Calculated properties

## otherwise H-terminated Si(001)-(2×1), reaction Cl* + H* → HCl(g) (recombinative desorption) at the two atoms of one dimer (Si-Cl and C-H), cell cross-section 2.36 nm² parallel to the surface
transition-state theory on r2SCAN+rVV10 results
remark: this method missed its lab check on barriers; a lower path may exist; the products lie above the transition state
log10(k/s⁻¹) at 400 °C: -6.8
log10(k/s⁻¹) at 600 °C: -2.0
log10(k/s⁻¹) at 800 °C: 1.1
log10(k/s⁻¹) at 1000 °C: 3.2

## Si(001)-(2×1)-H surface with the in-plane lattice strained +1.5% from its unstrained value, reaction H* + H* → H2(g) (recombinative desorption) with one atom from each of two neighbouring top atoms that aren't dimerised (SiH-H and SiH-H), cell cross-section 2.44 nm² parallel to the surface
transition-state theory on HSE06-D3(BJ)//r2SCAN+rVV10 results
remark: r2SCAN+rVV10 missed its lab check on barriers; a lower path may exist
log10(k/s⁻¹) at 400 °C: -4.4
log10(k/s⁻¹) at 600 °C: 0.2
log10(k/s⁻¹) at 800 °C: 3.1
log10(k/s⁻¹) at 1000 °C: 5.1

## amorphous InGaZnO4 with a surface OH density of 6.9 nm⁻², reaction O-H* + InCl3 → O-InCl2* + HCl (first ligand exchange), calculated in a cell of 1.16 square nanometers
transition-state theory on rev-vdW-DF2//r2SCAN+rVV10 results
remark: r2SCAN+rVV10 missed its lab check on barriers; a lower path may exist; one patch of a glass that a learned potential made; the products lie above the transition state
log10(k/s⁻¹) from the adsorbed state at 100 °C: -1.2
log10(k/s⁻¹) from the adsorbed state at 200 °C: 1.9
log10(k/s⁻¹) from the adsorbed state at 300 °C: 4.0
log10(k/s⁻¹) from the adsorbed state at 400 °C: 5.4

## Nb(110) with 3.3 Cl per nm² on its terrace, etch step *NbCl + *Cl → NbCl2(g) (the Nb is an adatom, and takes Cl from the terrace), 1.23 nm² cell
transition-state theory on rev-vdW-DF2//r2SCAN+rVV10 results
remark: not checked against measurements; its electronic state is in doubt; the products lie above the transition state; the saddle may be that of another motion
log10(k/s⁻¹) for barrier crossing at 25 °C: 5.9
log10(k/s⁻¹) for barrier crossing at 250 °C: 8.9
log10(k/s⁻¹) for barrier crossing at 600 °C: 10.6

## α-cristobalite SiO2(101) surface with a single-silanol density of 4.9 nm⁻², reaction O-SiH3* + O3 → O-SiH2(OOOH)* (oxidant's insertion; following O-H* + SiH3(NiPr2) → O-SiH3* + HNiPr2; the grafted Si is bonded to one O of the surface), cell cross-section 1.63 nm² parallel to the surface
transition-state theory on HSE06-D3(BJ)//r2SCAN+rVV10 results
remark: not checked against measurements; one determinant describes ozone poorly
log10(k/s⁻¹) from the adsorbed state at 300 °C: 9.3
log10(k/s⁻¹) from the adsorbed state at 400 °C: 9.7

## otherwise Cl-terminated Si(001)-(2×1), reaction Cl* + H* → HCl(g) (recombinative desorption) at the two atoms of one dimer (Si-Cl and Ge-H), cell cross-section 2.36 nm² parallel to the surface
transition-state theory on ωB97M-V//r2SCAN+rVV10 results
remark: r2SCAN+rVV10 missed its lab check on barriers; the products lie above the transition state
log10(k/s⁻¹) at 400 °C: -3.3
log10(k/s⁻¹) at 600 °C: 0.5
log10(k/s⁻¹) at 800 °C: 2.9
log10(k/s⁻¹) at 1000 °C: 4.6

## AlN(10-10), with one OH on each top Al and one H on each top N, reaction O-H* + MoO2Cl2 → O-MoO2Cl* + HCl (first ligand exchange), 0.93 nm² cell
transition-state theory on ωB97M-V//r2SCAN+rVV10 results
remark: r2SCAN+rVV10 missed its lab check on barriers; the products lie above the transition state
log10(k/s⁻¹) from the adsorbed state at 100 °C: -1.0
log10(k/s⁻¹) from the adsorbed state at 200 °C: 2.0
log10(k/s⁻¹) from the adsorbed state at 300 °C: 3.9
log10(k/s⁻¹) from the adsorbed state at 400 °C: 5.3

## clean strained-Si (001) surface (2×1, −1.5% in-plane strain), reaction In (adatom) + Si (top layer) → In (top layer) + Si (adatom) (an adatom's exchange into the top layer), cell cross-section 2.29 nm² parallel to the surface
transition-state theory on RPBE//r2SCAN+rVV10 results
remark: not checked against measurements
log10(k/s⁻¹) at 400 °C: -0.1
log10(k/s⁻¹) at 600 °C: 2.8
log10(k/s⁻¹) at 800 °C: 4.6
log10(k/s⁻¹) at 1000 °C: 5.8

## otherwise clean Ge(001)-2×1, strained by −1.5% in its plane, reaction H* + H* → H2(g) (recombinative desorption) at neighbouring atoms of two dimers in one row (Ge-H and Ge-H), 2.48 nm² cell
transition-state theory on RPBE//r2SCAN+rVV10 results
remark: r2SCAN+rVV10 missed its lab check on barriers
log10(k/s⁻¹) at 300 °C: 3.1
log10(k/s⁻¹) at 400 °C: 4.6
log10(k/s⁻¹) at 500 °C: 5.8

## Rh(111) with its terrace covered by 1.0 Cl per nm², etch step *Rh + *Cl → RhCl(g) (the Rh is an adatom, and takes Cl from the terrace), simulation cell with a 0.99 nm² cross-section parallel to the surface
transition-state theory on RPBE//r2SCAN+rVV10 results
remark: not checked against measurements; its electronic state is in doubt; r2SCAN+rVV10's magnetism here may be an artefact; the products lie above the transition state
log10(k/s⁻¹) for barrier crossing at 25 °C: 9.8
log10(k/s⁻¹) for barrier crossing at 250 °C: 11.2
log10(k/s⁻¹) for barrier crossing at 600 °C: 11.9

## β-Si3N4(0001) surface with 6.0 NH2 groups and 6.0 NH groups per nm², etch step (*N)2(*NH)ZrF + HF(g) + H2O(g) → (*N)2ZrF2···*NH2 + H2O(g) (HF adding across the Zr-N back bond (to *NH), with H2O as the proton's relay; Zr in place of the reacting Si atom; the site also has a dative bond to *NH), computational cell spanning 1.50 nm² in the surface plane
transition-state theory on r2SCAN+rVV10 results
remark: this method missed its lab check on barriers
log10(k/s⁻¹) for barrier crossing from the adsorbed state at 25 °C: 6.6
log10(k/s⁻¹) for barrier crossing from the adsorbed state at 250 °C: 9.3
log10(k/s⁻¹) for barrier crossing from the adsorbed state at 600 °C: 10.7

## hydroxylated (0001) surface of α-Al2O3 with a bridging OH density of 15.3 nm⁻², reaction O-H* + O-Co(C5H5)* → (O)2Co* + CpH (later ligand exchange; following O-H* + CoCp2 → O-Co(C5H5)* + CpH; the grafted Co is bonded to one O and two OH of the surface), cell cross-section 1.37 nm² parallel to the surface
transition-state theory on ωB97M-V//r2SCAN+rVV10 results
remark: r2SCAN+rVV10 missed its lab check on barriers; a spin crossing wasn't calculated; the products lie above the transition state; the reference surface isn't in its lowest form; the surface rearranged as it relaxed
log10 of the rate coefficient in s⁻¹ for crossing the barrier from the path's starting point at 100 °C: -10.7
log10 of the rate coefficient in s⁻¹ for crossing the barrier from the path's starting point at 200 °C: -5.9
log10 of the rate coefficient in s⁻¹ for crossing the barrier from the path's starting point at 300 °C: -2.7
log10 of the rate coefficient in s⁻¹ for crossing the barrier from the path's starting point at 400 °C: -0.5

## H-terminated Si(001)-(2×1) apart from the reaction site, with one subsurface P atom directly below the reaction site, reaction Cl* + H* → HCl(g) (recombinative desorption) at neighbouring atoms of two dimers in one row (Si-Cl and Si-H), cell cross-section 2.36 nm² parallel to the surface
transition-state theory on RPBE//r2SCAN+rVV10 results
remark: r2SCAN+rVV10 missed its lab check on barriers; the products lie above the transition state
log10(k/s⁻¹) at 400 °C: 1.1
log10(k/s⁻¹) at 600 °C: 3.9
log10(k/s⁻¹) at 800 °C: 5.7
log10(k/s⁻¹) at 1000 °C: 6.9

## hydroxylated monoclinic ZrO2(001) surface with a bridging OH density of 7.5 nm⁻², reaction O-H* + AlMe2Cl → O-AlMeCl* + CH4 (first ligand exchange), cell cross-section 1.07 nm² parallel to the surface
transition-state theory on rev-vdW-DF2//r2SCAN+rVV10 results
remark: r2SCAN+rVV10 missed its lab check on barriers
log10(k/s⁻¹) from the adsorbed state at 100 °C: 5.4
log10(k/s⁻¹) from the adsorbed state at 200 °C: 7.0
log10(k/s⁻¹) from the adsorbed state at 300 °C: 8.0
log10(k/s⁻¹) from the adsorbed state at 400 °C: 8.7

## otherwise bare Al0.25Ga0.75N(10-10), reaction CH3* + H* → CH4(g) (recombinative desorption) at two bonded surface atoms (Ga-CH3 and N-H), cell cross-section 1.29 nm² parallel to the surface
transition-state theory on rev-vdW-DF2//r2SCAN+rVV10 results
remark: r2SCAN+rVV10 missed its lab check on barriers; one random arrangement of the alloy
log10(k/s⁻¹) at 700 °C: 1.3
log10(k/s⁻¹) at 900 °C: 3.3
log10(k/s⁻¹) at 1100 °C: 4.7

## W(110) with its terrace covered by 3.5 O per nm², etch step *WO2 + *O → WO3(g) (the W is an adatom, and takes O from the terrace), simulation cell with a 1.13 nm² cross-section parallel to the surface
transition-state theory on rev-vdW-DF2//r2SCAN+rVV10 results
remark: not checked against measurements; the products lie above the transition state
log10(k/s⁻¹) for barrier crossing at 25 °C: 0.7
log10(k/s⁻¹) for barrier crossing at 250 °C: 6.1
log10(k/s⁻¹) for barrier crossing at 600 °C: 9.0

## hydroxylated β-Ga2O3(010), with 5.8 terminal OH and 5.8 bridging OH per nm², reaction O-GaMe2* → O-Ga(CH2)* + CH4 (hydrogen transfer between ligands; following O-H* + GaMe3 → O-GaMe2* + CH4; the grafted Ga is bonded to one O and one OH of the surface), 1.37 nm² cell
transition-state theory on HSE06-D3(BJ)//r2SCAN+rVV10 results
remark: not checked against measurements; a lower path may exist; other bonds change too
log10(k/s⁻¹) at 100 °C: -23.7
log10(k/s⁻¹) at 200 °C: -15.9
log10(k/s⁻¹) at 300 °C: -10.8
log10(k/s⁻¹) at 400 °C: -7.2